Calculated properties

Compound  Space group  Case  Functional  Remark  Volume [Å³/atom]
K2SrSnBr6  P4/m  at 4 GPa  DFT (LDA)  -  30.7
Zr3TiSi4  Pm  -1% uniaxial strain along [010]  DFT (r2SCAN)  -  16.9
BiRuO3  R3c  -  SevenNet-0 (machine-learned potential)  doubtful: it relaxed to a cell whose proportions differ from the given one's by over 8%  13.1
ordered Ge0.75Si0.25O2  Pmmm, no. 47  -  DFT (r2SCAN)  -  9.0